DFT results

According to HSE06, silicon substituting for lanthanum neighboring zirconium substituting for lanthanum in hexagonal La2O3 (charge +1, spin 1/2, about Cs symmetry, nucleus: Si with 4 O at 1.64 to 1.70 Å, 1 Zr at 3.09 Å and 2 La at 3.23 Å, part of the defect, 3.09 Å from the atom with the most spin) (remark: this charge is never the stable one) has a net spin on the atom (in its Voronoi cell) of 0.007 electrons, a net s spin on the atom (in its PAW sphere) of 0.004 electrons, a net p spin on the atom (in its PAW sphere) of 0.001 electrons and a net d spin on the atom (in its PAW sphere) of 0.002 electrons. According to PBEsol on r2SCAN geometries, densified glassy SiO2 with a single Co interstitial (lowest-energy site per supercell, averaged over supercells) (remark: not checked against measurements; the glass is a bond-switching model) has a transition level above valence band (+2/+1) of 1.75 eV, a transition level above valence band (+1/0) of 3.45 eV and a transition level above valence band (0/-1) of 4.17 eV.